Compound & Symmetry & Theory & Vibrational Helmholtz energy A_vib at 50 K [meV atom⁻¹] & Vibrational Helmholtz energy A_vib at 100 K [meV atom⁻¹] & Vibrational Helmholtz energy A_vib at 200 K [meV atom⁻¹] & Vibrational Helmholtz energy A_vib at 298 K [meV atom⁻¹] & Vibrational Helmholtz energy A_vib at 600 K [meV atom⁻¹] & Vibrational Helmholtz energy A_vib at 1000 K [meV atom⁻¹] \\
\hline
Na4P3 & Cmcm & r2SCAN meta-GGA & 33 & 30 & 12 & -16 & -146 & -377 \\
NaSmGeO4 & Pnma & r2SCAN meta-GGA & 62 & 61 & 50 & 31 & -63 & -243 \\